compound & system & theory & ionisation energy [eV] \\
\hline
tin dioxide (SnO$_{2}$) & slab cut parallel to the (001) plane, roughly 8 Å in thickness, outermost Sn sites occupied by V & DFT-PBE & 5.18 \\